First-principles data

Compound, Case, Theory, Zero-point correction to the activation barrier (from the adsorbed state) [eV], Zero-point correction to the transition-state energy (relative to the separated reactants) [eV], Zero-point correction to the adsorption energy before reaction [eV], Zero-point correction to the reaction energy (from the separated reactants to the product) [eV]
"OH-terminated SiO2(101) (α-cristobalite, single silanols, 4.9 OH nm⁻²)", "etch step (*O)2SiCl2 + Cl2(g) → (*O)SiCl3 + *OCl (Cl2 breaking the Si-O back bond; once the site has reacted with 1 HCl), in-plane cell area of 1.63 nm²", r²SCAN+rVV10, -0.01, 0.01, 0.02, 0.02